| Crystal | System | Method | Remark | ¹⁷O quadrupolar coupling constant C_Q [MHz] |
|---|---|---|---|---|
| amorphous indium gallium oxide with an atomic In:Ga ratio of 2:1 | O atom (bonded to 1 In and 2 Ga; 2.88 Å from the defect) at an O vacancy (charge 0; the missing O was bonded to 2 In and 2 Ga; nearest metals In at 1.7 Å, Ga at 1.7 Å, In at 2.1 Å, Ga at 2.9 Å and Ga at 3.6 Å) | HSE06 on r²SCAN geometries | such values missed their lab check; a learned potential made the glass; includes a lasting rearrangement of the glass | 5.16 |